Computed values

- MgSnSe [P-3m1]: r²SCAN+rVV10 atomic volume 27.9 Å^3/atom
- Ga4Fe2Ti [No. 139]: DFT (r2SCAN) atomic volume 15.7 Å^3/atom